Cu$_2$CdSiS$_2$Se$_2$ (space group C2, no. 5) by PET-OMat-S (machine-learned potential) -> heat of formation -0.45 eV atom⁻¹
ordered Zr$_{0.2}$Ti$_{0.8}$N (space group I4/mmm, no. 139) by r2SCAN meta-GGA -> heat of formation -1.90 eV atom⁻¹
MnCo$_2$Ni (space group P4/mmm, no. 123) by PET-OMat-S (machine-learned potential) -> heat of formation 0.01 eV atom⁻¹
CdHgOTe (space group P-4, no. 81) by r2SCAN meta-GGA -> heat of formation -0.48 eV atom⁻¹